According to DFT-r2SCAN, Hf2TiNi3PdAs4 (#6) has a resistivity times mean free path along worst axis of 252 ×10⁻¹⁶ Ω m².
According to DFT-r2SCAN, Ti2FePdBi2 (#122) has an electron effective mass of 2.10 m_e.
According to DFT-r2SCAN, Mg4SnN4 (#2) has a shear modulus of 70.4 GPa, a Young's modulus of 176 GPa, a Poisson ratio of 0.25, a density of 3.98 g/cm³, a hydrostatic bulk modulus of 118 GPa and a universal anisotropy index of 0.50.
At the DFT-r2SCAN level, BaCu2Sn2 (#12) shows a mean Bader charge (Ba) of 1.27 e, a mean Bader charge (Cu) of -0.37 e and a mean Bader charge (Sn) of -0.27 e.